optB88-vdW//r2SCAN+rVV10 gives bis(cyclopentadienyl)dihydridomolybdenum adsorbed on a full inhibitor layer of bis(dimethylamino)dimethylsilane (bound by SiMe2(NMe2)2 + H* → SiC4H12N* + C2H7N; 1.8 per nm²) on amorphous Al2O3 with 7.2 OH per nm² (1.11 nm² cell) (remark: not checked against measurements; one patch of a glass that a learned potential made; the slab has a lower form) a molecular adsorption energy (negative if bound) of -0.78 eV.
rev-vdW-DF2//r2SCAN+rVV10 predicts that Hf(NO3)4 adsorbed on a full inhibitor layer of bis(dimethylamino)dimethylsilane (bound by SiMe2(NMe2)2 + H* → SiC4H12N* + C2H7N; 2.1 per nm²), less one molecule per cell, on non-crystalline SiO2 with 4.1 surface OH groups per square nanometer (1.45 nm² cell) (remark: not checked against measurements; one patch of a glass that a learned potential made; the reference layer relaxed to a lower form; the slab has a lower form) has a molecular adsorption energy (negative if bound) of -0.65 eV.
RPBE//r2SCAN+rVV10 predicts that dicarbonyl(cyclopentadienyl)(ethyl)ruthenium adsorbed on clean W(110) surface (1.13 nm² cell) (remark: not checked against measurements) has a molecular adsorption energy (negative if bound) of -1.34 eV.
r2SCAN+rVV10 predicts that bis(cyclopentadienyl)ruthenium adsorbed on β-Si3N4(0001) with 6.0 OH/nm² and 6.0 NH/nm² (1.50 nm² cell) (remark: not checked against measurements; the slab has a lower form) has a molecular adsorption energy (negative if bound) of -0.68 eV.
rev-vdW-DF2//r2SCAN+rVV10 predicts that MoCl5 adsorbed on a full inhibitor layer of 3-hexyne (bound by hexyne → C6H9* + ½ H2; 3.3 per nm²) on clean Mo(110) surface (1.54 nm² cell) (remark: not checked against measurements; the adsorbed precursor is ionized, so this holds only at about one per cell) has a molecular adsorption energy (negative if bound) of -1.29 eV.
rev-vdW-DF2//r2SCAN+rVV10 gives tricarbonyl(2,3-dimethylbutadiene)ruthenium adsorbed on non-crystalline HfO2 with 6.7 surface OH groups per square nanometer (1.19 nm² cell) (remark: not checked against measurements; one patch of a glass that a learned potential made) a molecular adsorption energy (negative if bound) of -0.86 eV.
optB88-vdW//r2SCAN+rVV10 gives p-toluidine adsorbed on bare TiN(100) (1.16 nm² cell) (remark: not checked against measurements) a molecular adsorption energy (negative if bound) of -1.48 eV.
optB88-vdW//r2SCAN+rVV10 predicts that MoO2Cl2 adsorbed on a full inhibitor layer of ethanol (bound by EtOH → C2H5O* + ½ H2; 5.7 per nm²), less one molecule per cell, on clean Ru(0001) surface (1.57 nm² cell) (remark: not checked against measurements; it binds more strongly between the inhibitors; the adsorbed precursor is ionized, so this holds only at about one per cell) has a molecular adsorption energy (negative if bound) of -0.76 eV.
optB88-vdW//r2SCAN+rVV10 gives tetrakis(dimethylamido)hafnium adsorbed on a full inhibitor layer of iodoethane (bound by EtI → C2H5* + I*; 2.7 per nm²) on clean Cu(111) surface (1.48 nm² cell) (remark: not checked against measurements) a molecular adsorption energy (negative if bound) of -0.89 eV.
r2SCAN+rVV10 predicts that Mo(CO)6 adsorbed on clean Pt(111) surface (1.07 nm² cell) (remark: a lower, reacted state exists; its electronic state is in doubt) has a molecular adsorption energy (negative if bound) of -2.95 eV.